When nitrogen vacancy near the Si3N4/Si(111) interface (within a-Si3N4, 3.6 Å beyond interface 2, first shell of 3 Si) is calculated with TASK (remark: one site in one model; one charge is only metastable; includes a wider rearrangement of the stack; its rebonding leaves an atom further out short of a bond; not converged with the cell's size; the same calculation in HSE06 missed its lab check), the E(+1/-1) − EV, with EV of Si is 1.04 eV.

We ran r2SCAN on a Si vacancy near the interface of HfO2/SiO2 on Si(110) (2.8 Å into the Si from interface 1, the upper (110) face of Si against SiO2, at a site bonded to 4 Si) (remark: one site in one model; one charge is only metastable; includes a wider rearrangement of the stack; the same calculation in HSE06 missed its lab check) and found that its E(+1/0) − EV, with EV of Si is -0.49 eV.

When B_Si near the HfO2/Si(001) interface (d = 0.0 Å from interface 1 (upper Si(001)/a-HfO2 interface) into amorphous HfO2) is calculated with HISS (remark: one site in one model; a metastable level in HSE06; includes a wider rearrangement of the stack; the same calculation in HSE06 missed its lab check), the E(+1/0) − EV, with EV of Si is 1.19 eV.

We ran HSE06 on In on Si's site near the interface of Si4O5N2 on Si(001) (3.4 Å into the Si from interface 1) (remark: one site in one model; this method missed its lab check) and found that its E(0/-1) − EV, with EV of Si is 0.11 eV.

We ran r2SCAN on H interstitial close to the Si(001)/SiO2 interface (on the a-SiO2 side, 0.6 Å from interface 1, bonds to Si: 2 at charge +1, 1 at charge -1) (remark: one site in one model; a metastable level in HSE06; its rebonding leaves an atom further out short of a bond; its depth differs with its charge; the same calculation in HSE06 missed its lab check) and found that its E(+1/0) − EV, with EV of Si is 0.60 eV.

When an O vacancy near the interface of Hf0.5Zr0.5O2/SiO2 on the (001) surface of Si (4.6 Å into the amorphous Hf0.5Zr0.5O2 from interface 2, the first interface of SiO2 with Hf0.5Zr0.5O2, at a site bonded to 2 Hf + 1 Zr) is calculated with HISS (remark: one site in one model; one charge is only metastable; the glass itself may hold the carrier; a nearby site is lower; a lower state of another sort isn't counted; not converged with the cell's size; a lower structure may be missing; the same calculation in HSE06 missed its lab check), the E(+2/0) − EV, with EV of Si is 1.50 eV.

When a silicon vacancy (V_Si) in the vicinity of the Si(001)-Al2O3 interface (3.0 Å into the Si from interface 2, the lower (001) face of Si against Al2O3, at a site bonded to 4 Si) is calculated with TASK (remark: one site in one model; one charge is only metastable; includes a wider rearrangement of the stack; not converged with the cell's size; the same calculation in HSE06 missed its lab check), the E(-2/-3) − EV, with EV of Si is 1.34 eV.

We ran HISS on N_Si near the Si2N2O/Si(001) interface (3.9 Å from interface 1 on the Si side) (remark: one site in one model; one charge is only metastable; the same calculation in HSE06 missed its lab check) and found that its E(+1/0) − EV, with EV of Si is -0.32 eV.